We ran PBEsol ΔSCF on r2SCAN+rVV10 geometries on a surface Ru atom (bonded to 6 Al and 4 Ru, and to C and O of the adsorbate; 0.1 Å above the adsorbate-free surface's top heavy atom; one of 3 alike) beside intact adsorbed dicobalt hexacarbonyl tert-butylacetylene on bare RuAl(110) (coverage 1.00 per nm²) (remark: its lab check passed, but had no case like this; its calibration, in a metal, may not carry over; at best metastable, as a reacted form is lower) and found that its BE(Ru 3d5/2) relative to the Fermi edge with single-line experimental calibration is 278.97 eV.
When a surface Ru atom (bonded to H and 9 Ru; 1.2 Å below the adsorbate-free surface's top heavy atom; one of 3 alike) beside intact adsorbed Al(NMe2)3 on Ru(0001)-(2×2) with 0.25 ML of O in hcp sites (coverage = 0.99/nm2) is calculated with RPBE ΔSCF on r2SCAN+rVV10 geometries (remark: its lab check passed, but had no case like this), the BE(Ru 3d5/2) relative to the Fermi edge with single-line experimental calibration is 279.61 eV and the E_B(Ru 3d5/2) − E_B(substrate Ru 3d5/2) is -0.39 eV.